First-principles data

DFT (PBEsol) run on amorphous SiO₂ with 4.1 OH/nm², band of the symmetric C-H stretch of CH3 bonded to C (2 modes per cell) at the reacting site before the step O-H* + (O)2Hf(NEtMe)2* → (O)3Hf(NEtMe)* + HNEtMe (earlier: Hf(NEtMe)4 binds at O-H and loses NEtMe as HNEtMe, then the grafted group loses NEtMe as HNEtMe to another O-H), slab model with a cell area of 1.5 nm² (remark: one small patch, and a learned potential made the glass) finished: mean length of the stretching bonds = 1.105 Å
rev-vdW-DF2 run on otherwise H-passivated (110) surface of Si, band of the Si-H stretch of SiH2 bonded to C and Ge (2 modes per cell) at the reacting site after the step SiH3CH3(g) → SiH2CH3* + H* (at two bonded surface atoms (bare Ge and bare Ge)), slab model with a cell area of 1.3 nm² (remark: the product may have lower forms) finished: mean length of the stretching bonds = 1.497 Å
rev-vdW-DF2 run on amorphous InGaZnO4 with 6.9 OH per nm², band of the antisymmetric Si-Cl stretch of Cl bonded to Si (3 modes per cell) at the reacting site after the step O-H* + Si2Cl6 → O-Si(SiCl3)Cl2* + HCl (SiCl3 = trichlorosilyl), 1.2 nm² cell (remark: one small patch, and a learned potential made the glass; the product may have lower forms) finished: mean length of the stretching bonds = 2.064 Å
DFT (PBEsol) run on β-Si₃N₄(0001) with 6.0 NH₂/nm² and 6.0 NH/nm², band of the antisymmetric Si-N stretch of N bonded to two C and Si (mixed with the symmetric N-C stretch of CH3 bonded to N; one mode per cell) at the reacting site after the step N-H* + SiMe2(NMe2)2 → N-SiMe(NMe2)2* + CH4, slab model with a cell area of 1.5 nm² (remark: the product may have lower forms) finished: mean length of the stretching bonds = 1.744 Å